DFT results

At the DFT-PBEsol level, orthorhombic TaWMo₄CuIr (space group #25) (+3% equibiaxial strain in (010)) shows a volume of 15.7 Å³ per atom. According to PET-OMat-S (machine-learned potential), rhombohedral Sc₂MnGeO₆ (space group #146) has a volume of 11.4 Å³ per atom.